{"formula": "LaYSc2O6", "sg": "P-3m1", "case": "1 + 1 superlattice", "xc": "PW91", "direction-averaged hole mass m_h (harmonic mean) [m_e]": 1.614}
{"formula": "tetragonal Ag1 Te2 Y1", "sg": "I4̄2d", "xc": "DFT (LDA)", "remark": "doubtful", "direction-averaged hole mass m_h (harmonic mean) [m_e]": 1.214}
{"formula": "monoclinic ordered GeS₀.₅Te₀.₂₅Se₀.₂₅", "sg": "Pm", "case": "SL with (m, n) = (3, 3)", "xc": "DFT-PBEsol", "remark": "doubtful: the gap is so narrow that the bands may be inverted", "direction-averaged hole mass m_h (harmonic mean) [m_e]": 0.112}
{"formula": "Sc2InN3", "sg": "Immm", "xc": "DFT (LDA)", "remark": "doubtful", "direction-averaged hole mass m_h (harmonic mean) [m_e]": 0.567}
{"formula": "orthorhombic ordered K₀.₅Na₀.₅LiTe", "sg": "Pmma", "case": "SL with (m, n) = (1, 1)", "xc": "DFT-PBEsol", "direction-averaged hole mass m_h (harmonic mean) [m_e]": 0.527}
{"formula": "monoclinic ordered RbLiSe₀.₅S₀.₅", "sg": "P2₁/m", "case": "SL with (m, n) = (4, 4)", "xc": "DFT-PBEsol", "direction-averaged hole mass m_h (harmonic mean) [m_e]": 1.080}
{"formula": "tetragonal Al1 La2 O6 Sc1", "sg": "P4/mmm", "case": "SL with (m, n) = (2, 2)", "xc": "DFT-PBE", "direction-averaged hole mass m_h (harmonic mean) [m_e]": 0.786}
{"formula": "MgGeP2", "sg": "I-42d", "xc": "DFT (r2SCAN)", "direction-averaged hole mass m_h (harmonic mean) [m_e]": 0.299}
{"formula": "monoclinic As1 Os1 P1", "sg": "P2/m", "case": "SL with (m, n) = (1, 1)", "xc": "DFT-PBEsol", "direction-averaged hole mass m_h (harmonic mean) [m_e]": 0.303, "highest Γ-point phonon frequency of the simulation cell [cm-1]": 473.8}
{"formula": "rhombohedral ordered MgS₀.₅Te₀.₂₅Se₀.₂₅", "sg": "R3m", "case": "SL with (m, n) = (1, 1)", "xc": "MS2", "direction-averaged hole mass m_h (harmonic mean) [m_e]": 0.503}
{"formula": "trigonal gadolinium scandate", "sg": "P3m1", "case": "SL with (m, n) = (3, 3)", "xc": "DFT-PBE", "direction-averaged hole mass m_h (harmonic mean) [m_e]": 1.093, "largest on-site spin moment [μ_B]": 6.750}
{"formula": "Ba2TeSe", "sg": "P4/nmm", "case": "2 + 2 superlattice", "xc": "DFT-PBE", "direction-averaged hole mass m_h (harmonic mean) [m_e]": 0.381}
{"formula": "tetragonal ordered Hf₀.₅Zr₀.₅O₂", "sg": "P4̄m2", "xc": "DFT-PBEsol", "remark": "doubtful", "direction-averaged hole mass m_h (harmonic mean) [m_e]": 1.652}
{"formula": "Hf2GeSiO8", "sg": "Cmmm", "xc": "DFT (r2SCAN)", "direction-averaged hole mass m_h (harmonic mean) [m_e]": 1.688}
{"formula": "orthorhombic Ba1 O6 Pb1 Ti2", "sg": "Pmc2₁", "case": "SL with (m, n) = (2, 2)", "xc": "GLLB-SC", "direction-averaged hole mass m_h (harmonic mean) [m_e]": 1.087}
{"formula": "chalcopyrite magnesium germanium arsenide", "xc": "DFT-PBEsol", "direction-averaged hole mass m_h (harmonic mean) [m_e]": 0.133}